Calculated properties

With r2SCAN, we obtain for an O atom (bonded to 1 In, 2 Ga and 1 Zn; 3.11 Å from the defect) at an O vacancy (charge 0; the missing O was bonded to 2 In and 1 Ga; nearest metals Ga at 1.5 Å, In at 1.8 Å, In at 2.4 Å, Zn at 3.2 Å and Zn at 3.2 Å) in melt-quenched amorphous InGaZnO<sub>4</sub> (quench rate 3 K/ps) (remark: such values missed their lab check; a learned potential made the glass) an electric quadrupole coupling constant C_Q of the O-17 nucleus of 1.37 MHz and an asymmetry parameter of the nuclear quadrupole interaction of 0.53.